Crystal  Symmetry  Theory  Remark  Highest zone-center phonon [cm⁻¹]
Nb-Ir compound NbIr  P4/mmm  DFT (LDA)  without LO-TO splitting  212